Calculated properties

## Tl2Ga2SSe3 [P3m1]
PBE+D3(BJ) results
formation energy: -0.33 eV/atom

## Ga₃AlAs₄ [P3m1, No. 156], uniaxially strained by +3.6% along [0001], zero transverse strain
r2SCAN meta-GGA results
energy relative to the unstrained cell: 13.92 meV/atom
uniaxial stress, positive in tension: 5.362 GPa

## GeSi₉ [I4̄, No. 82], -1.6% isotropic strain within the (001) plane
DFT (PBEsol) results
computed smallest direct gap: 0.898 eV

## Ti₂Al₃C₄ [P6₃/mmc, No. 194], +1% isotropic strain within the (112̄0) plane
PET-MAD-S 1.6 (machine-learned potential) results
energy relative to the unstrained cell: 2.417 meV/atom
mean in-plane stress, positive in tension: 3.508 GPa